Computed values

Task: estimate the r2SCAN-L result for Ge₂Si₇Sn (space group #8) (remark: doubtful: it includes the strain energy of another functional's geometry).
Answer: enthalpy of mixing ΔH_mix from the Imm2 end members SnGe₉ and SnSi₉ 10.82 meV/atom